Simulation summary

compound	space group	case	functional	result
MoAsI	P-6m2	-	DFT (LDA)	density of states within about 0.2 eV of the Fermi level 0.930 states/eV per atom
GaS	-	sheet, +1.2% biaxial strain in its plane	DFT (r2SCAN)	lowest optical phonon at the zone centre (negative if imaginary) 72.58 cm⁻¹
Pb3HfTi2S9	Cmmm	-	LAK	calculated band gap 0.49 eV
TaS	No. 194	-	DFT-PBEsol	formation energy -0.87 eV/atom